Calculated properties

1. wurtzite SiGe [P6$_{3}$mc], (11$\bar{2}$0) surface, film thickness: 11.9 Å, termination: H: r2SCAN E$_{surf}$ with the bulk solid and H$_{2}$ molecules as reference states 0.247 J/m^2
2. diamond-cubic Ge [Fd-3m], (110) surface, 10.0 Å film, hydrogen-capped: rSCAN (remark: doubtful: it includes the strain energy of another functional's geometry) E$_{surf}$ with the bulk solid and H$_{2}$ molecules as reference states 0.339 J/m^2